Task: estimate the HSE06 band edges on the r2SCAN+rVV10 line-up result for an orthorhombic (Pca2_1) Hf$_{0.5}$Zr$_{0.5}$O$_2$(001) ferroelectric capacitor with Ti-terminated TiN(111) electrodes at zero bias (t = 8 cation planes, cation-ordered alloy, rock-salt TiN strained to lattice-match the film, sharp single-domain model, P measured from the cubic fluorite phase, Al substituted for the electrode metal in its first plane at the top interface, P directed away from the top interface) (remark: this method missed its lab check; the film became distorted at an interface).
Answer: electron barrier height for polarization directed away from the interface 1.23 eV, electron injection barrier at the electrode to which the polarization points 0.80 eV, hole Schottky barrier height with polarization pointing away from the interface 4.50 eV and depth of the valence-band maximum below the electrode Fermi level (P toward the interface) 4.94 eV

Task: estimate the LAK on r2SCAN geometries result for an In atom (with a share of the trapped electrons; neighbours O at 2.09, 2.10, 2.22 and 2.22 Å; nearest metal Ga at 2.70 Å; 3.15 Å from the defect) at interstitial H (charge -1; as a hydroxyl; nearest metals Ga at 2.3 Å, In at 2.3 Å, In at 2.6 Å, In at 2.9 Å and Ga at 2.9 Å) in amorphous In-Ga-Zn oxide (In:Ga:Zn = 3:2:1) (remark: such values missed their lab check, which had only other elements; a learned potential made the glass; it may ionize in a larger cell; metals trap two of the electrons, and in HSE06 such forms are almost never as stable as charge +1).
Answer: ¹¹⁵In NQCC (C_Q) 247 MHz and η (EFG) 0.43

Q: What does r2SCAN on HSE06 geometries give for a Li$_{Ga}$-V$_{O}$ pair in β-gallium sesquioxide (charge -1, spin 1/2, on the O site with 3 Ga at a mean 1.91 Å and the Ga site with 6 O at a mean 2.00 Å, about C1 symmetry, nucleus: O with 4 Ga at 1.90 to 2.06 Å, 1.9 Å from the atom with the most spin) (remark: this charge is never the stable one)?
A: The nuclear quadrupole coupling constant of ¹⁷O is -2.10 MHz and the spin-up minus spin-down electron count in the atom's Voronoi cell is 0.049 electrons.

Q: What does rev-vdW-DF2 give for CCHCHC adsorbed on Ir(100) (remark: this method missed its lab check)?
A: The formation energy ΔE$_f$ with respect to gaseous CH$_4$ and H$_2$ is 3.58 eV.

Q: What does HSE06 on r2SCAN geometries give for a metal with a share of the trapped electrons at an O vacancy (charge 0) in InGaZnO$_4$ in a low-density amorphous state at 5.53 g/cm³ (remark: such values missed their lab check, which had only other elements; a learned potential made the glass; some sites may ionize in a larger cell; some sites include a lasting rearrangement of the glass)?
A: The absolute value of C_Q(¹¹⁵In), averaged over the 3 sites with 5-fold oxygen coordination is 242 MHz.

Q: What does r2SCAN+rVV10 give for a free-standing (001) film of 6 cation layers cut from polar orthorhombic (Pca21) ZrO2 (polar axis c, 1×2 cell, with 2 × (OH⁻ added on the positive face and H⁺ added on the negative face), doped with 2 Sm for Zr and 1 O vacancy per 53 Å² cell, dopants in the outermost cation layer at the polarization's negative face) (remark: not checked against measurements)?
A: The Sm solution energy with bixbyite Sm$_2$O$_3$ as source and monoclinic ZrO$_2$ as sink is -0.502 eV per Sm.

Q: What does r2SCAN give for an O atom (of a hydroxyl; neighbours Zn at 2.00 Å (which has 5 O), Zn at 2.03 Å (4 O); H at 0.974 Å; 0.97 Å from the defect) at interstitial H (charge -1; as a hydroxyl; nearest metals Zn at 2.4 Å, Zn at 2.4 Å, Zn at 2.7 Å, Zn at 2.9 Å and Ga at 3.3 Å) in amorphous Ga-Zn mixed oxide with a molar Ga-to-Zn ratio of 1:2 (remark: such values missed their lab check; a learned potential made the glass; metals trap two of the electrons, and in HSE06 such forms are almost never as stable as charge +1; includes a lasting rearrangement of the glass)?
A: The ¹⁷O C_Q is 7.18 MHz and the η (EFG) is 0.63.

Q: What does HISS give for a Si dangling bond (backed by three C) with added S near the interface of nitrided SiO2 on the polar faces of 4H-SiC (0.7 Å into the 4H-SiC from interface 1, the Si face, (0001), of 4H-SiC against nitrided SiO2) (remark: one site in one model; a lower structure may be missing; the passivant also bonds to other atoms; its depth differs with its charge; the same calculation in HSE06 missed its lab check)?
A: The E(+1/0) − E$_V$ in terms of the 4H-SiC valence band edge is 0.84 eV.